Computed values

Formula  Symmetry  System  Theory  Remark  Calculated band gap [eV]  observed
In2HfO5  Cmcm  (001) surface, 10.7 Å film  HSE06  -  3.57  -
orthorhombic Na2AuCoO4  #38  (010) surface, 3.6 Å film  HSE06  not the ground state  3.66  -
tetragonal In2PbF4  #139  -  LDA (VWN)  -  0.97  -
TaNb2  -  (001)-oriented slab, about 10 Å thick, with Hf for the outermost Nb  HSE12  -  0.00  -
corundum-type In2S3  -  -  r2SCAN+D4  -  1.09  In2S3 (I41/amd): band gap 1.96 eV
orthorhombic ordered LaZn3Si0.5Ge0.5  #38  -  HSE06  -  0.00  -
cubic Hf2RuRh  #225  -  r2SCAN+rVV10+SOC  -  0.00  -
rhombohedral CaHfN2  #166  -  DD-r2SCANH  -  1.52  -